Simulation summary

Q: What does hybrid DFT (HSE06) give for monoclinic InAl<sub>2</sub>NSb<sub>2</sub> (space group Cm) (on the lattice of InGa2NSb2)?
A: The DOS near E<sub>F</sub> (about ±0.2 eV) is 0.107 states/eV per atom.

Q: What does hybrid DFT (HSE06) give for La3Ag2Al (space group P-3m1)?
A: The DOS near E<sub>F</sub> (about ±0.2 eV) is 0.746 states/eV per atom.